* MgIrRhAl (#216): HSE06 density of states within about 0.4 eV of the Fermi energy 0.226 states/eV per atom
* (11-20) Y<sub>3</sub>PS<sub>2</sub> surface (#164), 7.8 Å thick: PBEsol vacuum work function 3.10 eV
* BaMgLa<sub>2</sub>O<sub>5</sub> (#71), Cs-on-Ba substitution (Cs<sub>Ba</sub>), 1-in-5 replacement: HSE06 calculated widest gap in the density of states around E<sub>F</sub> 4.261 eV
* (11-20) CsRbPtC<sub>2</sub> surface (#156), 11.0 Å thick: PBEsol electron affinity (EA) 1.13 eV
* (001) NbNiB<sub>2</sub> surface (#62), 12.2 Å thick: HSE12 (remark: doubtful: it includes the strain energy of another functional's geometry) γ<sub>surf</sub> 3.25 J/m2
* alpha-KB3H8, Zn substituting for B (4-fold site), 8.33% Zn: LDA calculated widest gap in the density of states around E<sub>F</sub> 4.073 eV, calculated HOMO-LUMO energy gap ΔE<sub>HL</sub> 0.776 eV
* Mg<sub>2</sub>LaPd<sub>2</sub> (#139), Ce-on-La substitution (Ce<sub>La</sub>), 1-in-5 replacement: r²SCAN ΔE<sub>sub</sub> 0.69 eV
* Zr<sub>3</sub>S<sub>2</sub>Se<sub>4</sub>, neutral Se vacancy defect (v<sub>Se</sub>) (site 2 of 2) in a sheet, 27 atoms per supercell: r²SCAN (remark: doubtful) vacuum work function 4.92 eV
* ZrRhAs (Pnma), (010) surface, 7.8 Å film: HSE06 vacuum work function 4.27 eV
* CuFeBr3I (P1), S substituting for Br (site 2 of 3), 1 in 12: HSE06 calculated HOMO-LUMO energy gap ΔE<sub>HL</sub> 1.294 eV, M<sub>tot</sub> per cell 1 μ_B, largest local magnetic moment (spin contribution) 3.956 μ_B
* Ag7In3 (C2/m), (100) surface, 21.9 Å film: BEEF-vdW density of states within about 0.2 eV of the Fermi energy 0.313 states/eV per atom
* (11-20) CsHgTlCl<sub>6</sub> surface (#149), 3.4 Å thick: GAM ionisation energy 7.30 eV
* SnGe<sub>14</sub>Si (#160), neutral Ge vacancy defect (v<sub>Ge</sub>) (site 9 of 14), 48-atom cell, chemical potentials of the pure elements: PET-OMat-S (machine-learned potential) formation energy 2.22 eV
* alpha-strontium cyanamide, Ba-on-Sr substitution (Ba<sub>Sr</sub>), 1-in-8 replacement: r²SCAN calculated widest gap in the density of states around E<sub>F</sub> 3.893 eV, calculated HOMO-LUMO energy gap ΔE<sub>HL</sub> 3.893 eV
* ScPd2Ga (P63/mmc): PBEsol C33 196.2 GPa, C44 31.59 GPa, ν<sub>VRH</sub> 0.372, polycrystalline longitudinal sound velocity 4.801 km/s, transverse sound velocity v<sub>t</sub> of the polycrystalline aggregate 2.168 km/s, θ<sub>D</sub> from the mean sound velocity 285.1 K
* VW4O12 (I4/mmm), neutral O vacancy (2-fold site), 34-atom cell: r²SCAN mean outward relaxation of the nearest neighbours around the defect 0.159 Å, maximum change in position of a host atom 1.250 Å
* Hf3Co4Ge4 (C2/m), W substituting for Hf (6-fold site), 1 in 9: optB88-vdW density of states within about 0.4 eV of the Fermi energy 0.669 states/eV per atom
* Ge<sub>7</sub>Si (#11), As-on-Si substitution (As<sub>Si</sub>), 1-in-6 replacement: r²SCAN unit cell dimension a 9.484 Å, b 4.014 Å, lattice parameter c 9.478 Å, mean dopant–neighbour distance over the 4 closest atoms 2.489 Å, relative change in volume per atom 0.535 %
* Mn2GeO4 (Pbam), (010) surface, 13.9 Å film: HSE06 (remark: not the ground state; doubtful: the result may have an error that comes from the set-up or the analysis) largest local magnetic moment (spin contribution) 4.389 μ_B
* (100) silver(II) sulfate surface (#82), 11.7 Å thick: PBEsol density of states within about 0.2 eV of the Fermi energy 0.590 states/eV per atom
* TaWSe2Te2 (P3m1), As substituting for Se (site 2 of 4), 1 in 12: r2SCAN+rVV10 density of states within about 0.4 eV of the Fermi energy 0.384 states/eV per atom
* nickel orthosilicate spinel, Ca-on-Ni substitution (Ca<sub>Ni</sub>), 1-in-16 replacement: r²SCAN calculated widest gap in the density of states around E<sub>F</sub> 2.326 eV, calculated HOMO-LUMO energy gap ΔE<sub>HL</sub> 2.326 eV
* (101) Mn<sub>3</sub>Co<sub>7</sub> surface (#123), 4.8 Å thick: PBEsol (remark: not the ground state; doubtful) γ<sub>surf</sub> 3.14 J/m2
* RhBi<sub>4</sub> (#12): optB86b-vdW density of states within about 0.4 eV of the Fermi energy 0.552 states/eV per atom
* TlHgInBr<sub>6</sub> (#149): SevenNet-l3i5 (machine-learned potential) V/N 36.7 Å3/atom
* Ti<sub>3</sub>Ga (#223), neutral Ga on the Ti site (Ga<sub>Ti</sub>), gallium-rich, 32 atoms/cell: PBEsol formation energy -0.46 eV
* (010) CdHg<sub>2</sub>Te<sub>3</sub> surface (#9), 6.9 Å thick: r²SCAN ionisation energy 5.15 eV
* CdZn5Se4S2 (P31m): PBEsol m<sub>e</sub>* 0.11 m_0
* UPdCu<sub>4</sub> (#216): r²SCAN unit cell dimension a 6.976 Å
* (110) ScZr<sub>3</sub>Cu<sub>4</sub> surface (#123), 6.8 Å thick: optB88-vdW (remark: doubtful: it includes the strain energy of another functional's geometry) γ<sub>surf</sub> 1.65 J/m2
* Ca<sub>6</sub>FeN<sub>5</sub> (#193), neutral Cu at an interstitial site (Cu<sub>i</sub>), 24-atom cell, chemical potentials of the pure elements: AM05 (remark: doubtful: it includes the strain energy of another functional's geometry) formation energy 1.66 eV
* YIn<sub>7</sub>P<sub>8</sub> (#69), dopants close together: PBEsol (remark: doubtful) E(pair) − E(isolated defects) -0.060 eV